## unsupported (101) nanosheet comprising 6 cationic layers of t-HfO2 (P42/nmc), indexed on a 3.6 × 3.6 × 5.2 Å cell, bare, doped with 1 Y for Hf and 1 interstitial H per 45 Å² cell, dopants in the outermost cation layer
one-shot HSE06 on r2SCAN+rVV10 orbitals and geometries results
remark: not checked against measurements; the doped film is only metastable
solution energy (taking up bixbyite Y2O3 and H2O and giving off monoclinic HfO2): -1.852 eV per Y

## free-standing α-Al2O3(01-12) slab (corundum, R-3c) with 8 cation layers, indexed on a 4.8 × 4.8 × 13.0 Å cell, 2×2 cell, bare, doped with 1 Y for Al per 97 Å² cell, dopants in the middle layers
PBEsol on r2SCAN+rVV10 geometries results
remark: not checked against measurements
solution energy (taking up bixbyite Y2O3 and giving off corundum): 2.323 eV per Y
magnitude of the change in the vacuum-level step ΔE_vac due to doping: 0.19 eV

## unsupported 6-cation-layer Hf0.5Zr0.5O2 (-111) slab cleaved from the monoclinic P21/c phase, Hf and Zr in alternate planes, bare, doped with 2 Y for Hf and 1 O vacancy per 44 Å² cell, dopants in the outermost cation layer
r2SCAN on r2SCAN+rVV10 geometries results
remark: not checked against measurements
ΔE_sol (host + bixbyite Y2O3 → doped host + monoclinic HfO2): -0.328 eV per Y
dopant-induced shift in the vacuum-level step ΔE_vac (dopant side minus far side): -1.11 eV